Calculated properties

compound, space group, functional, remark, result
AlCaGaSe4, "Ama2, #40", DFT (PBEsol), -, electron effective mass m* 0.42 m0
LaS2Te2Tl2Y, "P2/m, #10", HSE06 hybrid DFT, doubtful: it includes the strain energy of another functional's geometry, mixing enthalpy with respect to P2/m LaYTl2S4 and P2/m LaYTl2Te4 76.19 meV/atom